DFT results

DFT-r2SCAN run on tetragonal CuMgBaGe2 (space group #119) finished: resistivity × MFP, worst axis = 24.2 ×10⁻¹⁶ Ω m²
DFT-r2SCAN run on orthorhombic Al2Zn3Ca3 (space group #62) finished: resistivity × MFP, worst axis = 29.4 ×10⁻¹⁶ Ω m²
DFT-r2SCAN run on tetragonal Pt4Ni3Fe (space group #139) finished: resistivity × MFP, worst axis = 11.4 ×10⁻¹⁶ Ω m², transport spin polarization = 52 %
DFT-r2SCAN run on hexagonal In6Sr2Ba (space group #191) finished: resistivity × MFP, worst axis = 32.9 ×10⁻¹⁶ Ω m²
DFT-r2SCAN run on orthorhombic Cu5Mg3 (space group #65) finished: resistivity × MFP, worst axis = 8.82 ×10⁻¹⁶ Ω m²
DFT-r2SCAN run on tetragonal IrNiScSi2 (space group #119) finished: resistivity × MFP, worst axis = 22.5 ×10⁻¹⁶ Ω m²
DFT-r2SCAN run on monoclinic Zn2Rh4Ba3 (space group #12) finished: resistivity × MFP, worst axis = 77.0 ×10⁻¹⁶ Ω m²
DFT-r2SCAN run on monoclinic OsPb2SrO6 (space group #14) finished: resistivity × MFP, worst axis = 93.1 ×10⁻¹⁶ Ω m², transport spin polarization = 100 %
DFT-r2SCAN run on orthorhombic AlAg2Ca2 (space group #71) finished: resistivity × MFP, worst axis = 35.9 ×10⁻¹⁶ Ω m²
DFT-r2SCAN run on rhombohedral Ti5CN4 (space group #166) finished: resistivity × MFP, worst axis = 8.88 ×10⁻¹⁶ Ω m²
DFT-r2SCAN run on tetragonal CuAg6Se4 (space group #121) finished: resistivity × MFP, worst axis = 268 ×10⁻¹⁶ Ω m²
DFT-r2SCAN run on AgMgSe2 (space group P4/mmm) finished: resistivity × MFP, worst axis = 17.2 ×10⁻¹⁶ Ω m²
DFT-r2SCAN run on orthorhombic AuCu2Si (space group #25) finished: resistivity × MFP, worst axis = 9.87 ×10⁻¹⁶ Ω m²
DFT-r2SCAN run on orthorhombic NdLiGe2 (space group #62) finished: resistivity × MFP, worst axis = 50.4 ×10⁻¹⁶ Ω m²
DFT-r2SCAN run on La2Ni3ZnSi4 (space group P-4m2) finished: resistivity × MFP, worst axis = 39.1 ×10⁻¹⁶ Ω m²
DFT-r2SCAN run on hexagonal CuPt6CaB2 (space group #191) finished: resistivity × MFP, worst axis = 15.6 ×10⁻¹⁶ Ω m²
DFT-r2SCAN run on Pd6Au2Zn (space group C2/m) finished: resistivity × MFP, worst axis = 17.3 ×10⁻¹⁶ Ω m²
DFT-r2SCAN run on CaTa3S6 (space group P63/mcm) finished: resistivity × MFP, worst axis = 131 ×10⁻¹⁶ Ω m²
DFT-r2SCAN run on orthorhombic W3V5 (space group #65) finished: resistivity × MFP, worst axis = 6.03 ×10⁻¹⁶ Ω m²
DFT-r2SCAN run on orthorhombic Cu14PdAs (space group #38) finished: resistivity × MFP, worst axis = 13.3 ×10⁻¹⁶ Ω m²
DFT-r2SCAN run on RhIr5Al6 (space group Cmmm) finished: resistivity × MFP, worst axis = 24.8 ×10⁻¹⁶ Ω m²
DFT-r2SCAN run on hexagonal InRhSc (space group #189) finished: resistivity × MFP, worst axis = 18.4 ×10⁻¹⁶ Ω m²
DFT-r2SCAN run on trigonal Sn2Ag2ScLa (space group #156) finished: resistivity × MFP, worst axis = 124 ×10⁻¹⁶ Ω m²
DFT-r2SCAN run on hexagonal Pb3NiEr5 (space group #193) finished: resistivity × MFP, worst axis = 35.2 ×10⁻¹⁶ Ω m²
DFT-r2SCAN run on hexagonal SnAgPr (space group #186) finished: resistivity × MFP, worst axis = 168 ×10⁻¹⁶ Ω m²
DFT-r2SCAN run on tetragonal Ni9TaSb2 (space group #123) finished: resistivity × MFP, worst axis = 76.9 ×10⁻¹⁶ Ω m²
DFT-r2SCAN run on orthorhombic Ir2MoGe3 (space group #26) finished: resistivity × MFP, worst axis = 31.5 ×10⁻¹⁶ Ω m²
r2SCAN+rVV10 run on Cu2MnTe3 (space group P21/m) finished: resistivity × MFP, worst axis = 83.6 ×10⁻¹⁶ Ω m², transport spin polarization = 45 %
r2SCAN+rVV10 run on Ba2InBi2 (space group P4/mbm) finished: resistivity × MFP, worst axis = 63.0 ×10⁻¹⁶ Ω m²
DFT-r2SCAN run on tetragonal Ga3Ni4Ca2Si (space group #115) finished: resistivity × MFP, worst axis = 24.9 ×10⁻¹⁶ Ω m², transport spin polarization = 18 %
r2SCAN+rVV10 run on ThAsTe (space group P4/nmm) finished: resistivity × MFP, worst axis = 408 ×10⁻¹⁶ Ω m²
DFT-r2SCAN run on monoclinic Cu4Pt3Pd2 (space group #12) finished: resistivity × MFP, worst axis = 16.1 ×10⁻¹⁶ Ω m²